Simulation summary

Crystal; Space group; System; Method; V/N [Å^3/atom]
Ti₂CSi; Pmn2₁; -; PBEsol; 12
Ba₂TiSnS₆; Fm3̄m; -; PBEsol; 23
BaPt2Zn2; I4/mmm; -; r2SCAN+SOC; 21
CaBiS₂Br; C2/m; under biaxial strain of +1% in the (010) plane; MACE-MPA-0 (machine-learned potential); 29
LaAuCdSb₂; P3m1; -; vdW-DF3-opt2; 30
InAl₂PN₂; P3m1; -; r2SCAN; 15
GaAl3AsSb3; P3m1; +1.2% uniaxial strain along [0001]; revM06; 27
TaNbMo; I4/mmm; -; r2SCAN; 17